Simulation summary

CGeTaV (space group P6$_{3}$mc) by DFT (r2SCAN) -> elastic constant C$_{11}$ 306 GPa, elastic constant C$_{12}$ 140 GPa, elastic constant C$_{13}$ 164 GPa, elastic constant C$_{33}$ 309 GPa, elastic constant C$_{44}$ 172 GPa
Bi$_{5}$SbY$_{6}$ (space group C2/m) by r²SCAN+rVV10 -> elastic constant C$_{11}$ 108 GPa, elastic constant C$_{12}$ 31.0 GPa, elastic constant C$_{13}$ 43.9 GPa, elastic constant C$_{22}$ 109 GPa, elastic constant C$_{23}$ 44.0 GPa, elastic constant C$_{33}$ 95.4 GPa
Ag2BiSnTe4 (space group P2/m) by r²SCAN+rVV10 -> elastic constant C$_{11}$ 84.9 GPa, elastic constant C$_{12}$ 38.4 GPa, elastic constant C$_{13}$ 46.8 GPa, elastic constant C$_{22}$ 91.5 GPa, elastic constant C$_{23}$ 45.0 GPa, elastic constant C$_{33}$ 82.8 GPa
Au$_{4}$Ga$_{2}$Sr$_{3}$ (space group C2/m) by DFT (r2SCAN) -> elastic constant C$_{44}$ 16.3 GPa, elastic constant C$_{55}$ 18.4 GPa, elastic constant C$_{66}$ 19.5 GPa, elastic constant C$_{15}$ 1.5 GPa, elastic constant C$_{25}$ -7.2 GPa, elastic constant C$_{35}$ -5.3 GPa